DFT results

According to LAK on r2SCAN geometries, an O atom (bonded to 2 In and 1 Zn; to 2 In and 2 Zn without the defect; 3.34 Å from the defect) at an O vacancy holding two H (charge 0; as two H on metals; the missing O was bonded to 4 In; nearest metals In at 1.9 Å, In at 2.4 Å, In at 2.6 Å, In at 3.5 Å and In at 3.6 Å) in a-In–Ga–Zn–O with cation ratio In:Ga:Zn = 2:1:1 (remark: such values missed their lab check; a learned potential made the glass; includes a lasting rearrangement of the glass) has a ¹⁷O QCC (C_Q) of 4.18 MHz.
According to transition-state theory on optB88-vdW//r2SCAN+rVV10, the reaction C4H7O2* + H* → nPrCOOH at a full inhibitor layer of butanoic acid (bound by nPrCOOH + NH2* → C4H7O2* + NH3; 4.3 per nm²) on amorphous Si3N4 with 4.3 NH2 and 4.3 NH per 100 Å² of surface (1.16 nm² supercell) (remark: r2SCAN+rVV10 missed its lab check on layers' densities and losses; a higher saddle may lie on the way; its edge-sharing tetrahedra may be unusually reactive; one patch of a glass that a learned potential made; the slab has a lower form; with estimated vibrations) has a log10[k₊ (s⁻¹)] for the forward reaction at 250 °C of -11.6.
At the B2GP-PLYP-D3(BJ)//ωB97X-D3(BJ) level, the gas-phase dissociative electron attachment e⁻ + Rh(O2CH) → Rh⁻ + O2CH (remark: not checked against measurements; an atom's spin-orbit lowering may be too small) shows a thermodynamic threshold (T = 0 K) of 2.85 eV.
According to DD-r2SCAN, interstitial C in wurtzite AlN [P6_3mc] (M_tot = 1 μ_B at q = -1, M_tot = 0 μ_B at q = -2, metastable state at q = -1) has a (1−/2−) level relative to the valence band maximum of 4.87 eV and a (1−/2−) level's depth below the conduction band minimum of 1.78 eV.
According to DLPNO-CCSD(T)/CBS//B3LYP-D4 plus ωB97M-V/SMD solvation, the aqueous cleavage of the Si-O bond of Si(OSiH3)(OH)2-OH (a cluster model of SiO2) by F⁻ (3 further explicit waters, etchant at 1 mol/L, associative path) (remark: this method missed its lab check) has a ΔG‡(25 °C, largest rise from reactants or any earlier minimum) of 83.9 kJ mol⁻¹ and a log₁₀(k_TST/s⁻¹) per bond (25 °C, [etchant] = 1 M) of -1.9.
According to DFT (LDA), TiO2 in the rutile structure with Si occupying 1 of the Ti sites in 8 formula units ((110)-oriented single-domain C2/m film, biaxial misfit strain um = 0%, parent rutile axes ordered a ≤ b, 0 K, fixed-strain boundary conditions) (remark: the same calculation in r2SCAN+rVV10 missed its lab check; for one orientation of the dopants; undoped rutile TiO2 comes out much too soft) has a smallest principal component of the static permittivity tensor of 77.3, a middle eigenvalue of the static dielectric tensor of 83.6 and a static relative permittivity εr (maximum principal value) of 123.
At the ωB97M-V/SMD//B3LYP-D4 level, the aqueous cleavage of the Si-N bond of SiH-NH at a corner of the cage Si4(NH)6, whose other corners bear H (a cluster model of silicon nitride) by water (helped by H3PO4) (3 further explicit waters, etchant at 1 mol/L, associative path) (remark: this method missed its lab check; no saddle was found, so a constrained structure stands in for it) shows a Gibbs free energy of the first transition state (Si-O bond formation) relative to the separated reactants at 25 °C of 12.1 kJ mol⁻¹.
At the PBE0-D3(BJ) on r2SCAN+rVV10 geometries level, the reaction Si-N + H2O → Si-OH + H-N of one molecule with one Si-N bond in Si44N62H26 supercell representing amorphous SiN:H with 20 at% H (at one 1.79 Å bond picked for a low transition state and for a low product, with the attacked Si bonded to 1 H and 3 N, and the leaving N to 1 H and 2 Si at angles of 109° and 136° to the bond) (remark: the same calculation in r2SCAN+rVV10 missed its lab check on reaction energies; the glass is a bond-switching model; includes a lasting rearrangement of the glass) shows an energy change on reaction, starting from the free gas and the gas-free glass (negative when favoured) of -1.59 eV.
According to TASK on r2SCAN geometries, the extrinsic stacking fault (ESF) on (0001) in InP [P6_3mc] (periodic images 51 Å apart) (remark: not checked against measurements) has a calculated energy gap Eg of the pristine crystal (no fault) of 1.904 eV.
At the PBEsol on HSE06 geometries level, a vacancy of Ge next to a vacancy of Si in zinc-blende SiGe [F-43m] (an ordered alloy, charge -3, spin 1/2, about C1 symmetry, nucleus: Si with 3 Ge at 2.48 to 2.60 Å and 1 Si at 2.80 Å, 4.29 Å from the atom with the most spin) (remark: sensitive to the k-mesh; rough, as it's sensitive to the k-mesh; the isotropic part lacks core polarization) shows a ²⁹Si a_iso of -0.56 MHz and an anisotropic ²⁹Si hyperfine constant b (A∥ = a + 2b) of -0.76 MHz.
According to a mean-field microkinetic model on rev-vdW-DF2 (worse than guessing on published processes), thermal ALD of NiSi2 on Si-terminated NiSi2(111) from Ni(dmap)2, then SiH3CH3 (doses: 10 Pa for 2 s then 100 Pa for 10 s, with 5 s purges, dmap: 1-dimethylamino-2-propoxide) (remark: this model missed its lab check; growth from the precursor alone may be false; the model has no sink for the precursor's carbon, so any that stays limits growth; saturation is unsure, as dense layers rebuild the surface; no growth of NiSi2, with solid SiO2 favoured; that may be false, as this functional puts deposition too far uphill) has a net Ni GPC at 100 °C of 0.00 atoms/nm², a net Si GPC at 100 °C of 0.00 atoms/nm², a net Ni GPC at 400 °C of 0.00 atoms/nm² and a net Si GPC at 400 °C of 0.0053 atoms/nm².
At the optB86b-vdW on r2SCAN geometries level, vacancy-assisted Ag migration in TiC [Fm-3m] (substituting for C, as a complex with a vacant C site) (remark: the same calculation in r2SCAN missed its lab check) shows a diffusion activation energy at constant vacancy concentration of 2.93 eV.